MACE-MPA-0+D3(BJ) (machine-learned potential) run on LiCuAg6O4 [C2] finished: formation energy from the elements = -0.4 eV atom⁻¹